Computed values

Compound & Symmetry & System & Functional & Remark & Result \\
\hline
c-indium(III) oxide & - & N-Ti pair (N$_{O}$–Ti$_{In}$), in its lowest form at each charge & DD-r²SCAN & not checked against measurements & lowest principal value of the elastic dipole (positive if it expands the crystal) (charge +2, Fermi level at the valence band top) -6.5 eV; middle principal value of the elastic dipole (positive if it expands the crystal) (charge +2, Fermi level at the valence band top) -2.6 eV; highest principal value of the elastic dipole (positive if it expands the crystal) (charge +2, Fermi level at the valence band top) 0.0 eV \\
hexagonal titanium diboride (TiB$_2$) & P6/mmm, no. 191 & AlB2-type structure, in tension along [0001], other stresses relaxed & r2SCAN & past the first instability in r2SCAN & shortest Ti-B distance (among the unstrained crystal's neighbours, at the highest stress) 2.73 Å; longest Ti-B distance (among the unstrained crystal's neighbours, at the highest stress) 2.73 Å; shortest B-B distance (among the unstrained crystal's neighbours, at the highest stress) 1.71 Å; longest B-B distance (among the unstrained crystal's neighbours, at the highest stress) 1.71 Å \\
clean θ-TaN(0001) (Ta-terminated) & - & ordered monolayer of the phosphonic acid C8H19O3P (R-PO(OH)2 → RPO3H* + ½ H2, R = octyl), 3.36 molecules per nm², 1 per cell & rev-vdW-DF2 & this kind of calculation missed its lab check; such changes were mostly too negative; a packing that reacted further is lower, so the layer may not last & change in work function on coating -3.03 eV \\
V-for-W substitution in amorphous W$_{39}$Si$_{23}$N$_{38}$ & - & mean over sites & PBEsol on r²SCAN geometries & not checked against measurements; a learned potential made the glass; sites were chosen for an easy hop of the host's atom & binding energy to a neighbouring W vacancy (positive if they attract) -0.21 eV; barrier to hop into a neighbouring W vacancy 1.02 eV; activation energy of the vacancy hop relative to W's own (barrier difference less binding) -0.20 eV \\
the aqueous cleavage of the Si-H bond of SiH-H on an edge of a ten-atom cage cut from silicon and capped with H, as on a (100) face (a cluster model of silicon) by OH⁻ with N(CH3)4⁺ & - & 3 further explicit waters, etchant at 1 mol/L, its parts already together, an alternative to the lowest path found, associative path & ωB97M-V/SMD//B3LYP-D4 & this method missed its lab check & Gibbs energy barrier at 25 °C (largest rise from the reactants or any minimum reached first) 59.4 kJ/mol \\
amorphous In-Zn oxide (In:Zn = 2:1) & - & O atom (bonded to 2 In and 2 Zn; 2.79 Å from the defect) at an O vacancy (charge 0; the missing O was bonded to 3 In; nearest metals In at 1.6 Å, In at 2.0 Å, In at 2.1 Å, Zn at 3.6 Å and Zn at 3.6 Å) & r2SCAN & not checked against measurements; a learned potential made the glass; with the core hole its sign may differ & initial-state O 1s binding-energy shift (relative to its element's mean in the defect-free film) 0.12 eV; initial-state O 1s binding-energy shift (relative to the same atom without the defect) 0.27 eV \\
aluminum nitride (AlN) & - & Sc-Y pair (Sc$_{Al}$–Y$_{Al}$), charge -1, spin 1/2, about C1 symmetry, nucleus: Sc with 4 N at 2.04 to 2.11 Å, part of the defect and with the most spin & HSE06 & transition-metal guests' couplings missed their lab check; the orbital term is left out, and may be large & principal ⁴⁵Sc hyperfine value (smallest in size) 19.7 MHz; principal ⁴⁵Sc hyperfine value (middle in size) 30.3 MHz; principal ⁴⁵Sc hyperfine value (largest in size) 126 MHz; core-polarization part of the isotropic ⁴⁵Sc hyperfine coupling -41.1 MHz \\
amorphous organosilicate dielectric (SiCOH) containing one -CH3 group per silicon atom (simulated as Si$_{22}$C$_{22}$O$_{33}$H$_{66}$) & - & reaction Si-CH3 + CH3OH → Si-OCH3 + CH4 of one molecule with one Si-CH3 bond, at one 1.85 Å bond picked for a low transition state, with the attacked Si bonded to 2 O and 2 C, and the leaving C to 3 H and 1 Si at angles of 111°, 111° and 112° to the bond & rev-vdW-DF2 on r²SCAN+rVV10 geometries & barely checked against measurements; the glass is a bond-switching model; probably about 0.2 eV too low, to judge by coupled cluster on molecules & transition-state energy (relative to the free gas and the empty glass) 1.47 eV; activation barrier (from the molecule's lowest state beside the bond) 1.73 eV \\
F-modified TiN(100) (N → 3 F, 1.4 per nm²), initially bare & - & recoil ejection of TiF2 from the surface, kick along the outward normal to the group TiF2 as a whole with ligands that it shared with its neighbours, which has 4 Ti-N and 4 F-Ti bonds to the surface and whose Ti lies 1.79 Å below the highest atom, 0.71 nm² cell at 0 K & RPBE on r²SCAN geometries & not checked against measurements & frozen-atom removal energy (to take neutral TiF2 far away with every atom frozen) 7.50 eV \\
4H-SiC & P63mc & Nb on Si's site, 4H polytype, charge 0, spin 1/2, on the quasi-cubic site of Si, about C1 symmetry, nucleus: Si with 4 C at 1.86 to 1.89 Å, 3.21 Å from the atom with the most spin & DD-PBE0 on HSE06 geometries & not fully relaxed & net spin on the atom (in its Voronoi cell) 0.020 electrons \\
wurtzite GaN & P63mc & B on Ga's site next to Zn on Ga's site, charge 0, spin 1/2, about C1 symmetry, nucleus: Ga with 4 N at 1.89 to 1.95 Å, 1.94 Å from the atom with the most spin & HSE06 & the isotropic part lacks core polarization & principal ⁶⁹Ga hyperfine value (smallest in size) -94.3 MHz; principal ⁶⁹Ga hyperfine value (middle in size) -95.9 MHz; principal ⁶⁹Ga hyperfine value (largest in size) -97.0 MHz \\
amorphous SiO2 with 4.1 OH per nm² & - & Zn atom (bonded to 2 O of the surface) of the adsorbed product of the step O-H* + O-Zn(OH)* → (O)2Zn* + H2O (earlier: ZnMe2 binds at O-H and loses Me as CH4, then H2O replaces the grafted group's Me with OH, releasing CH4), coverage 0.69 per nm² & PBEsol ΔSCF on r²SCAN+rVV10 geometries & not checked against measurements; one small patch, and a learned potential made the glass; the surface is metastable, as it has a lower form; the product may have lower forms & core-level Zn 2p3/2 binding-energy shift (relative to Zn bonded to 2 C in gaseous ZnMe2) 0.25 eV \\
elementary step AlCl₃* → AlCl₂* + Cl* on NiAl(110) (Al/Ni termination, CH₂CHCH₂ precoverage 3.2 nm⁻²) & - & simulation cell of 0.94 nm² in the surface plane & harmonic transition-state theory on rev-vdW-DF2 & this method missed its lab check on clean surfaces' barriers; the surface itself rearranges; may be too fast, as any rise to the separated fragments isn't counted & log10 of the forward rate constant in s⁻¹ (200 °C) 6.8; log10 of the forward rate constant in s⁻¹ (300 °C) 7.8; log10 of the forward rate constant in s⁻¹ (400 °C) 8.5 \\
trigonal Ni$_2$Al$_3$ & P-3m1, no. 164 & vacancy-assisted Cd migration, starting from Cd on Ni's site and a vacancy of Ni, whose lowest pair has Cd moved to Al's site & optB86b-vdW on r²SCAN geometries & not checked against measurements; an upper bound; activation energies built on it missed their lab check & migration barrier (within the (001) plane) 2.36 eV; upper bound on the migration barrier (in all three dimensions) 2.72 eV; top of the highest hop in which the guest moves (above the lowest guest-vacancy pair) 1.96 eV \\
gallium(III) arsenide (GaAs) & - & Y dopant on a Ga site, neutral & PBEsol (partly with r²SCAN force constants) + T-matrix & not checked against measurements; from a small supercell, whose images affect the defect strongly & lowest resonant phonon-scattering frequency (sharp or broad, from the scattering phase shifts) 1.3 THz \\
bare (001) surface of C54-TiSi$_2$ & - & O atom (bonded to C and Ti, and to Ti of the surface; one of 2 alike) of intact adsorbed Ti(OiPr)4, coverage 0.64 per nm² & r²SCAN on r²SCAN+rVV10 geometries & the thin slab distorts; the surface is metastable, as it has a lower form & Bader charge of O (ground state) -1.21 e; Bader charge of O (with the core hole, counting its charge) -0.75 e; adsorbate's gain of Bader electrons with the core hole (which overstates the charge transfer) 0.58 \\